We ran rev-vdW-DF2//r2SCAN+rVV10 on the reaction AlHMe2 → AlHMe* + Me* (AlHMe2 = hydridodimethylaluminium) on bare Ru(0001) (1.01 nm² cell) (remark: not checked against measurements; other bonds change too) and found that its reaction energy (from the separated reactants to the adsorbed products, with the surface annealed) is -3.33 eV.
We ran optB88-vdW//r2SCAN+rVV10 on the reaction HfCp(OMe)3 → Hf(OMe)3* + C5H5* (HfCp(OMe)3 = (cyclopentadienyl)trimethoxohafnium) on native-oxide model for ruthenium consisting of a disordered RuO2 layer on Ru(0001) with 3.8 OH per square nanometre (1.57 nm² surface unit cell) (remark: r2SCAN+rVV10 missed its lab check on barriers; a lower path may exist; its electronic state is in doubt; one patch of a glass that a learned potential made) and found that its transition-state energy (relative to the separated reactants) is -0.75 eV.
We ran transition-state theory on r2SCAN+rVV10 on tetrakis(dimethylamido)hafnium adsorbed on a full inhibitor layer of pentanenitrile (bound by BuCN → C5H8N* + ½ H2; 2.7 per nm²) on clean tungsten (110) surface (1.48 nm² surface unit cell) (remark: not checked against measurements; with estimated vibrations) and found that its Arrhenius activation energy of molecular desorption (250 °C) is 0.81 eV, its log10 of the prefactor of molecular desorption in s⁻¹ (250 °C) is 19.1, its log10 of the rate constant of molecular desorption in s⁻¹ (150 °C) is 9.5, its log10 of the rate constant of molecular desorption in s⁻¹ (250 °C) is 11.3 and its log10 of the rate constant of molecular desorption in s⁻¹ (350 °C) is 12.6.
When the reaction O-[C10H23Si]* + Hf(NMe2)4 → O-Hf(NMe2)3* + [C10H23Si]NMe2 (Hf(NMe2)4 = tetrakis(dimethylamido)hafnium) at a full inhibitor layer of (dimethylamino)dimethyl(octyl)silane (bound by SiMe2(nOct)(NMe2) + H* → SiC10H23* + C2H7N; 2.8 per nm²) on amorphous SiO2 with 4.1 OH/nm² (1.45 nm² surface unit cell) is calculated with r2SCAN+rVV10 (remark: one patch of a glass that a learned potential made; the slab has a lower form), the Bader charge of the reacting O atom at the transition state is -1.63 e, the Bader charge of the reacting Si atom at the transition state is 2.98 e, the Bader charge of the reacting Hf atom at the transition state is 2.45 e and the Bader charge of the reacting N atom at the transition state is -1.41 e.
When the reaction O-[C6H11]* + Hf(NMe2)4 → O-Hf(NMe2)3* + [C6H11]NMe2 (Hf(NMe2)4 = tetrakis(dimethylamido)hafnium) at a full inhibitor layer of 3-hexyne (bound by hexyne + H* → C6H11*; 2.7 per nm²) on a-WO3 surface (4.1 OH nm⁻²) representing the native oxide of tungsten (1.46 nm² surface unit cell) is calculated with rev-vdW-DF2//r2SCAN+rVV10 (remark: not checked against measurements; a surface atom is drawn up, over an unknown barrier; one patch of a glass that a learned potential made), the reaction energy (from the separated reactants to the adsorbed products) is 0.47 eV and the reaction energy (from the separated reactants to the separated products) is -0.48 eV.
We ran transition-state theory on r2SCAN+rVV10 on the reaction N-H* + HfCl4 → N-HfCl3* + HCl at a full inhibitor layer of phenol (bound by phenol → C6H5O* + H*; 1.7 per nm²) on amorphous Si3N4 with 4.3 NH2 and 4.3 NH per nm² (1.16 nm² cell, gas at 10 Pa) (remark: not checked against measurements; its edge-sharing tetrahedra may be unusually reactive; one patch of a glass that a learned potential made; the slab has a lower form; with estimated vibrations) and found that its log10 of the net rate per site in s⁻¹, ignoring competing reactions (150 °C) is 4.1, its log10 of the net rate per site in s⁻¹, ignoring competing reactions (250 °C) is 4.1 and its log10 of the net rate per site in s⁻¹, ignoring competing reactions (350 °C) is 4.1.
We ran transition-state theory on r2SCAN+rVV10 on the reaction MoCl5 → MoCl4* + Cl* at a full inhibitor layer of aniline (bound by aniline → C6H6N* + ½ H2; 3.7 per nm²), less one molecule per cell, on bare Cu(110) (1.08 nm² cell, gas at 10 Pa) (remark: not checked against measurements; other bonds change too; the inhibitors move aside, over an unknown barrier; the product can fall back, so it assumes a further step that takes 1 s; with estimated vibrations) and found that its log10 of the net rate per site in s⁻¹, ignoring competing reactions (250 °C) is 1.0, its log10 of the net rate per site in s⁻¹, ignoring competing reactions (400 °C) is 0.9 and its log10 of the net rate per site in s⁻¹, ignoring competing reactions (550 °C) is 0.9.
We ran transition-state theory on rev-vdW-DF2//r2SCAN+rVV10 on the reaction Mo(CO)6 → Mo(CO)5* + CO* at a full inhibitor layer of HCOOH (bound by HCOOH → CHO2* + ½ H2; 7.2 per nm²), less one molecule per cell, on clean molybdenum (110) surface (1.54 nm² surface unit cell, gas-phase pressure of 10 Pa) (remark: not checked against measurements; from a constrained structure, not a true saddle; the inhibitors move aside, over an unknown barrier; the top may be a constrained point on the way into the layer; with estimated vibrations) and found that its log10 of the net rate per site in s⁻¹, ignoring competing reactions (150 °C) is -17.7, its log10 of the net rate per site in s⁻¹, ignoring competing reactions (250 °C) is -15.0 and its log10 of the net rate per site in s⁻¹, ignoring competing reactions (350 °C) is -13.2.